{"formula": "SrAl2O4", "sg": "Ama2", "xc": "rigid-ion Morse (force field)", "frequency of the lowest Γ-point optical mode (negative values denote imaginary frequencies) [cm^-1]": -41.82}
{"formula": "RhPdIn2", "sg": "Fm-3m", "xc": "HISS", "frequency of the lowest Γ-point optical mode (negative values denote imaginary frequencies) [cm^-1]": 109.2}
{"formula": "AlTi4Mo5", "sg": "P4/mmm", "xc": "PET-OMAD-S (machine-learned potential)", "frequency of the lowest Γ-point optical mode (negative values denote imaginary frequencies) [cm^-1]": 37.66}
{"formula": "C2H10N2O5", "sg": "P21212", "xc": "PET-MAD-S 1.6+D3(BJ) (machine-learned potential)", "frequency of the lowest Γ-point optical mode (negative values denote imaginary frequencies) [cm^-1]": 67.61}
{"formula": "1T-SnSe2", "xc": "rev-vdW-DF2", "frequency of the lowest Γ-point optical mode (negative values denote imaginary frequencies) [cm^-1]": 119.7}
{"formula": "TiAu5As", "sg": "P4/mmm", "xc": "PET-OMat-S (machine-learned potential)", "frequency of the lowest Γ-point optical mode (negative values denote imaginary frequencies) [cm^-1]": 46.25}
{"formula": "Ta3NbSn2Se12", "sg": "P1", "xc": "MACE-MPA-0 (machine-learned potential)", "remark": "doubtful: it relaxed to a cell whose proportions differ from the given one's by over 8%", "frequency of the lowest Γ-point optical mode (negative values denote imaginary frequencies) [cm^-1]": 29.85}
{"formula": "TiFe2AlO6", "sg": "P4/mmm", "xc": "SevenNet-l3i5 (machine-learned potential)", "frequency of the lowest Γ-point optical mode (negative values denote imaginary frequencies) [cm^-1]": -338.4}